formula & symmetry & system & functional & work function Φ [eV] \\
\hline
(110)-oriented tetragonal RhCu5 surface & #123 & 5.5 Å thick film & r²SCAN+rVV10 & 4.8 \\
Ti2Al3 & - & slab cut parallel to the (100) plane, slab thickness ca. 8 Å, Miller indices {110} referred to the underlying cubic lattice & EV93 & 3.3 \\
ZrTaC & C2/m & (110) surface, 12.1 Å film & HSE & 2.9 \\
(10-11)-oriented monoclinic MgZr2 surface & #12 & 5.5 Å thick film & DFT-LDA & 3.7 \\